When Rh5AgIn4 in #123 is calculated with r2SCAN+rVV10, the cell volume per atom is 16 Å^3/atom.